Simulation summary

* bare (110)-oriented tungsten surface, W atom (in Cl3W; bonded to 3 Cl, and to 3 W of the surface) of reacted WCl5 (split into Cl3W (on W) and 2 × Cl (on W)), adsorbate coverage of 0.88 per nm²: PBEsol ΔSCF on r2SCAN+rVV10 geometries (remark: its lab check passed, but had no case like this; other products may be lower; less sure for a transition metal in a compound) binding energy E$_b$ of the tungsten 4f7/2 level with respect to the Fermi energy after calibration to one experimental line 31.41 eV, W 4f7/2 chemical shift referenced to the substrate's own W 4f7/2 line 0.02 eV